{"formula": "ThCr2Si2-type BaRu2As2", "sg": "I4/mmm", "xc": "PBEsol+DMFT", "largest persistent d-electron local moment in the paramagnet [Bohr magnetons]": 0.000, "highest instantaneous on-site magnetic moment of the d electrons [Bohr magnetons]": 1.465, "quasiparticle mass enhancement 1/Z": 1.121}
{"formula": "intermetallic Zn3AgCu2", "sg": "P4/mmm", "xc": "LDA", "average DOS within approximately ±0.2 eV of the Fermi level [states/eV per atom]": 0.243}